Simulation summary

amorphous indium-gallium oxide (1:1 In:Ga), O atom (bonded to 2 In and 1 Ga; 2.35 Å from the defect) at interstitial H (charge +1; as a hydroxyl; nearest metals Ga at 2.5 Å, Ga at 2.6 Å, In at 2.7 Å, In at 3.0 Å and In at 3.0 Å)
functional: r²SCAN
remark: such values missed their lab check; a learned potential made the glass
quadrupole coupling C_Q of ¹⁷O: 3.34 MHz
field-gradient asymmetry η: 0.49

amorphous InGaZnO4 of low density (5.24 g/cm³), O atom (bonded to 2 Ga and 1 Zn; 2.65 Å from the defect) at interstitial H (charge -1; as a hydroxyl; nearest metals Zn at 2.5 Å, Ga at 2.5 Å, In at 2.6 Å, In at 2.7 Å and Zn at 3.0 Å)
functional: LAK on r2SCAN geometries
remark: such values missed their lab check; a learned potential made the glass; metals trap two of the electrons, and in HSE06 such forms are almost never as stable as charge +1; includes a lasting rearrangement of the glass
quadrupole coupling C_Q of ¹⁷O: 5.26 MHz

a-InGaZnO (In:Ga:Zn = 5:1:3), O atom (bonded to 3 In; 3.86 Å from the defect) at an O vacancy holding one H (charge +1; as H on metal; the missing O was bonded to 3 In and 1 Zn; nearest metals In at 2.0 Å, In at 2.4 Å, In at 2.5 Å, Zn at 2.9 Å and In at 3.4 Å)
functional: HSE06 on r2SCAN geometries
remark: such values missed their lab check; a learned potential made the glass; the structure isn't a minimum in HSE06
quadrupole coupling C_Q of ¹⁷O: 6.65 MHz

amorphous indium-zinc oxide (2:1 In:Zn), O atom (bonded to 3 In; 3.50 Å from the defect) at interstitial H (charge -1; as a hydroxyl; nearest metals Zn at 2.6 Å, In at 2.7 Å, In at 2.8 Å, Zn at 2.9 Å and In at 3.1 Å)
functional: LAK on r2SCAN geometries
remark: such values missed their lab check; a learned potential made the glass; it may ionize in a larger cell; metals trap two of the electrons, and in HSE06 such forms are almost never as stable as charge +1
quadrupole coupling C_Q of ¹⁷O: 3.06 MHz

amorphous In-Ga-Zn oxide (In:Ga:Zn = 2:1:2), O atom (bonded to 1 In and 2 Zn; to 1 In, 1 Ga and 2 Zn without the defect; 2.02 Å from the defect) at an O vacancy (charge +2; the missing O was bonded to 3 In and 1 Zn; nearest metals In at 2.1 Å, Zn at 2.1 Å, In at 2.3 Å, In at 2.7 Å and In at 3.3 Å)
functional: LAK on r2SCAN geometries
remark: such values missed their lab check; a learned potential made the glass
quadrupole coupling C_Q of ¹⁷O: 5.37 MHz

amorphous Ga-Zn oxide (Ga:Zn = 5:1), O atom (bonded to 3 Ga; 2.54 Å from the defect) at an O vacancy holding one H (charge -1; as H on metal; the missing O was bonded to 2 Ga and 1 Zn; nearest metals Ga at 1.2 Å, Ga at 1.8 Å, Zn at 2.5 Å, Ga at 3.3 Å and Ga at 3.3 Å)
functional: HSE06 on r2SCAN geometries
remark: such values missed their lab check; a learned potential made the glass; metals trap two of the electrons, and in HSE06 such forms are almost never as stable as charge +1
quadrupole coupling C_Q of ¹⁷O: 5.95 MHz

amorphous Ga2O3, O atom (bonded to 3 Ga at 1.91 to 2.04 Å), defect-free, quenched sample 4
functional: LAK on r2SCAN geometries
remark: such values missed their lab check; a learned potential made the glass
quadrupole coupling C_Q of ¹⁷O: 4.16 MHz

a-InGaZnO (In:Ga:Zn = 1:1:4), O atom (of a hydroxyl; neighbours Zn at 1.94 Å (which has 4 O), In at 2.06 Å (3 O); H at 1.015 Å; 1.01 Å from the defect) at interstitial H (charge -1; as a hydroxyl; nearest metals Zn at 2.2 Å, Zn at 2.3 Å, In at 2.5 Å, Zn at 2.7 Å and Zn at 2.9 Å)
functional: HSE06 on r2SCAN geometries
remark: such values missed their lab check; a learned potential made the glass; metals trap two of the electrons, and in HSE06 such forms are almost never as stable as charge +1; includes a lasting rearrangement of the glass
quadrupole coupling C_Q of ¹⁷O: 5.11 MHz
field-gradient asymmetry η: 0.25

a-InGaZnO (In:Ga:Zn = 10:1:1), O atom (bonded to 3 In; 3.59 Å from the defect) at an O vacancy (charge +2; the missing O was bonded to 3 In and 1 Zn; nearest metals Zn at 2.1 Å, In at 2.2 Å, In at 2.3 Å, In at 2.3 Å and Ga at 3.4 Å)
functional: HSE06 on r2SCAN geometries
remark: such values missed their lab check; a learned potential made the glass
quadrupole coupling C_Q of ¹⁷O: 5.02 MHz

a-InGaZnO (In:Ga:Zn = 4:2:3), O atom (bonded to 1 Ga and 3 Zn at 1.90 to 2.14 Å), no defects, quench #1
functional: r²SCAN
remark: such values missed their lab check; a learned potential made the glass
quadrupole coupling C_Q of ¹⁷O: 3.61 MHz
field-gradient asymmetry η: 0.74

a-InGaZnO (In:Ga:Zn = 2:1:1), O atom (bonded to 3 In; 3.97 Å from the defect) at an O vacancy holding one H (charge -1; as H on metal; the missing O was bonded to 1 In, 1 Ga and 2 Zn; nearest metals In at 1.8 Å, Zn at 2.0 Å, Zn at 2.3 Å, Ga at 2.7 Å and Ga at 3.5 Å)
functional: HSE06 on r2SCAN geometries
remark: such values missed their lab check; a learned potential made the glass; it may ionize in a larger cell; metals trap two of the electrons, and in HSE06 such forms are almost never as stable as charge +1
quadrupole coupling C_Q of ¹⁷O: 5.16 MHz

amorphous indium-gallium oxide (3:1 In:Ga), O atom (bonded to 2 In and 1 Ga; 3.28 Å from the defect) at interstitial H (charge -1; as a hydroxyl; nearest metals In at 2.6 Å, Ga at 2.6 Å, In at 2.8 Å, In at 2.8 Å and In at 3.1 Å)
functional: r²SCAN
remark: such values missed their lab check; a learned potential made the glass; it may ionize in a larger cell; metals trap two of the electrons, and in HSE06 such forms are almost never as stable as charge +1; includes a lasting rearrangement of the glass
quadrupole coupling C_Q of ¹⁷O: 4.01 MHz
field-gradient asymmetry η: 0.60

amorphous gallium-zinc oxide (1:1 Ga:Zn), O atom (bonded to 1 Ga and 3 Zn; 4.00 Å from the defect) at an O vacancy (charge 0; the missing O was bonded to 2 Ga and 1 Zn; nearest metals Zn at 1.6 Å, Ga at 1.6 Å, Ga at 2.7 Å, Zn at 3.7 Å and Ga at 3.7 Å)
functional: HSE06 on r2SCAN geometries
remark: such values missed their lab check; a learned potential made the glass
quadrupole coupling C_Q of ¹⁷O: -4.66 MHz

a-InGaZnO (In:Ga:Zn = 3:1:1), O atom (bonded to 2 In and 1 Zn at 2.09 to 2.12 Å), no defects, quench #1
functional: r2SCAN with semicore states
remark: such values missed their lab check; a learned potential made the glass
quadrupole coupling C_Q of ¹⁷O: -2.13 MHz

a-InGaZnO (In:Ga:Zn = 3:1:2), O atom (bonded to 4 Zn at 1.91 to 2.21 Å), no defects, quench #1
functional: LAK on r2SCAN geometries
remark: such values missed their lab check; a learned potential made the glass; the sign means little, as η is near 1
quadrupole coupling C_Q of ¹⁷O: 2.17 MHz

amorphous In-Zn oxide (In:Zn = 5:1), O atom (bonded to 2 In and 2 Zn at 1.95 to 2.19 Å), defect-free, quenched sample 2
functional: r²SCAN
remark: such values missed their lab check; a learned potential made the glass
quadrupole coupling C_Q of ¹⁷O: 2.27 MHz
field-gradient asymmetry η: 0.22